* BaHCl(001) on top of BaHBr(001): r2SCAN+rVV10 work of separation W_sep 0.617 J m⁻², shortest nearest-neighbour distance across the interface 3.27 Å, interface dipole -0.621 eV
* Pt(111) on top of ZrNi3(10-10): r2SCAN+rVV10 work of separation W_sep 4.69 J m⁻², shortest nearest-neighbour distance across the interface 2.39 Å, V_CPD 0.897 eV
* ScLaSrSiO6 (space group F-43m): r2SCAN shear modulus G 116 GPa, Young's modulus E 291 GPa
* MnSb(10-10)/BaZrO3(110) interface: r2SCAN+rVV10 with HSE06 band edges (remark: this method failed a lab check: a barrier's change between two metals on one substrate) Φ_Bn 0.799 eV, Φ_Bp 3.88 eV
* Al2ZnHg2Ni4 (space group I4/mmm): PBEsol ρ 10.37 g/cm³, E_compound − E_competing phases 68 meV atom⁻¹, DOS at the Fermi level 0.41 per eV per atom
* KF(100)/RbNdS2(10-14) heterojunction: r2SCAN+rVV10 with HSE06 band edges (remark: 4f levels left out) valence band offset (KF relative to RbNdS2) -4.08 eV, conduction band offset (KF relative to RbNdS2) 1.24 eV
* In(101) on top of Al5C3N(0001): r2SCAN+rVV10 shortest nearest-neighbour distance across the interface 2.77 Å, interface dipole 0.986 eV
* vertical CdI2/SnSe2 heterostructure of monolayers: r2SCAN+rVV10 with HSE06 band edges (remark: this method failed a lab check: barrier for holes) valence band offset (SnSe2 relative to CdI2) 0.179 eV
* Hf2B3 (space group Cmcm): r2SCAN net magnetization 0.00 μ_B/atom
* LaYScAlO6 (space group P-1): r2SCAN shear modulus G 98 GPa, Young's modulus E 251 GPa
* MgBr2(0001)/ZnSe(111)A heterojunction, coincidence cell 2: r2SCAN+rVV10 with HSE06 band edges valence band offset (MgBr2 relative to ZnSe) -2.92 eV, conduction band offset (MgBr2 relative to ZnSe) 0.195 eV
* tetragonal MoO2(100)/monoclinic ZrO2(110) interface: r2SCAN+rVV10 with HSE06 band edges (remark: this method failed a lab check: a barrier's change between two metals on one substrate) Φ_Bn 2.75 eV, Φ_Bp 2.45 eV
* BiCa4Sb3 (space group P3m1): r2SCAN shear modulus G 22 GPa, Young's modulus E 56 GPa
* TaO2(100)/BeTe(110) interface: r2SCAN+rVV10 with HSE06 band edges (remark: this method failed a lab check: a barrier's change between two metals on one substrate) Φ_Bn 1.89 eV, Φ_Bp 0.490 eV
* WN(10-10) on top of Ge(111), coincidence cell 3: r2SCAN+rVV10 shortest nearest-neighbour distance across the interface 1.99 Å, interface dipole 0.152 eV
* TiO2(100) (P4_2/mnm)/PbCl2(101) heterojunction: r2SCAN+rVV10 with HSE06 band edges valence band offset (TiO2 relative to PbCl2) -0.481 eV, conduction band offset (TiO2 relative to PbCl2) -1.36 eV